Calculated properties

Task: estimate the transition-state theory on RPBE with PBEsol's prefactor result for a single Rh adatom at an A-type step on Rh(111) with 50% Ti in the edge row, at every other site (remark: the same calculation in r2SCAN+rVV10 missed its lab check on barriers; the added element's arrangement is assumed).
Answer: jump rate per path over the step edge to the lower terrace at 25 °C 43 s⁻¹, jump rate per path over the step edge to the lower terrace at 100 °C 6100 s⁻¹, jump rate per path over the step edge to the lower terrace at 250 °C 1.7e+06 s⁻¹ and jump rate per path over the step edge to the lower terrace at 400 °C 4e+07 s⁻¹